Computed values

Formula, Symmetry, Case, Theory, Remark, Substitution energy E_sub [eV]
Pb2GeBr6, P-31m, "Sb substituting for Pb, 1 in 6", MS-B86bl, doubtful: it includes the strain energy of another functional's geometry, 2.5
rutile GeO2, P42/mnm, "H substituting for O, 1 in 16", PBEsol, -, 4.8
CuSiO₃, Pmma, "C_O (2-fold site), substitution level 1/24", TM, not the ground state; doubtful: it includes the strain energy of another functional's geometry, 7.1
Cr3Si-type Nb₃Si, -, "Sb_Nb, substitution level 1/24", r²SCAN+D3(BJ)-ATM, -, 0.5
Zr6GaBi, Pm-3, "Hg substituting for Ga, 1 in 4", PBEsol, -, 0.2
intermetallic Ni₅Sn₇, I4mm, "Bi_Sn (site 3 of 3), substitution level 1/21", MACE-MPA-0 (machine-learned potential), -, 0.7
LuPdSn, P31m, "Sc substituting for Lu, 1 in 9", SevenNet-l3i5 (machine-learned potential), -, 0.2
MgCd4HgTe6, Cm, "P substituting for Te (site 1 of 6), 1 in 18", AM05, doubtful: it includes the strain energy of another functional's geometry, 1.5
perovskite TaKO₃, -, "Cl_O, substitution level 1/24", PBEsol, doubtful, 4.0
Si₂C, Cm, "B_C (site 1 of 4), substitution level 1/12", PBEsol, doubtful, -0.7
B11 AuTi, P4/nmm, "Pd_Au, substitution level 1/16", r²SCAN, -, -0.2
D022 NbAl3, I4/mmm, "Co substituting for Nb, 1 in 9", SevenNet-l3i5 (machine-learned potential), -, 1.1
AlIn₅NP₅, P1, "C_N, substitution level 1/4", r²SCAN+D3(BJ)-ATM, doubtful: it includes the strain energy of another functional's geometry, 2.2
scandium indium telluride (ScInTe₂), R3m, "Bi_Te (site 1 of 2), substitution level 1/14", r²SCAN+SOC, doubtful: it includes the strain energy of another functional's geometry, 1.5
intermetallic La₃Ru₂Sn₇, P2/m, "Ga_Sn (site 2 of 4), substitution level 1/14", MACE-MPA-0 (machine-learned potential), -, 0.0
Sr4SnO6, R-3c, "Bi substituting for Sn, 1 in 4", PBEsol, -, 2.9
zirconium cobalt boride (ZrCo₃B₂), R3̄m, "Ta_Zr (site 1 of 2), substitution level 1/6", PET-MAD-S 1.6 (machine-learned potential), -, 0.5
kesterite ZnCu₂GeTe₄, -, "Ti_Cu (site 2 of 2), substitution level 1/8", r²SCAN+rVV10, doubtful: it includes the strain energy of another functional's geometry, 0.1
scandium aluminum nitride (ScAlN₂), C2/m, "Sn_Al (site 3 of 3), substitution level 1/8", vdW-DF2, doubtful: it includes the strain energy of another functional's geometry, 5.1
GeSb₂Te₄, R3m, "Cu_Ge, substitution level 1/4", rVV10, -, 0.7
intermetallic Mg₄Au₅Cu, P4/mmm, "Li_Mg (8-fold site), substitution level 1/16", r²SCAN+SOC, doubtful: it includes the strain energy of another functional's geometry, 0.1
scandium hafnium zirconium nitride (ScHfZr₂N), P2/m, "Ti_Zr, substitution level 1/12", r²SCAN, -, 0.3
BaIrGa2, P63/mmc, "Pb substituting for Ga, 1 in 16", r²SCAN+rVV10, -, 0.6
CdI2-type SiS₂, -, "Cu_Si, substitution level 1/9", LDA, doubtful: it includes the strain energy of another functional's geometry, 2.3
ThCr2Si2-type Ir₂GdSi₂, -, "Zn_Si, substitution level 1/10", HSE06, not the ground state, 1.5
intermetallic Ti₂Ni, Fd3̄m, "Sn_Ni, substitution level 1/8", HSE06, -, 0.7
Cu3VSe2Te2, Cmm2, "Bi substituting for Te, 1 in 8", r²SCAN+SOC, doubtful: it includes the strain energy of another functional's geometry, 1.7
barium ruthenium indium oxide (Ba₂RuInO₆), Fm3̄m, "Cd_In, substitution level 1/4", PBEsol, not the ground state, 1.7
intermetallic VRh₃Ga₂, P4/mmm, "In_Ga, substitution level 1/8", r²SCAN, -, 1.0
Cd₄OF₆, P4₂/nmc, "Cl_F (site 1 of 2), substitution level 1/24", PBEsol, -, 2.4
magnesium antimonide (Mg₇Sb), Fm3̄m, "Li_Mg (next to 12 Mg), substitution level 1/28", PET-OMat-S (machine-learned potential), -, -0.2
intermetallic TaCo₂Al, Fm3̄m, "Hg_Al, substitution level 1/8", rMS-RPBEl, doubtful: it includes the strain energy of another functional's geometry, 2.3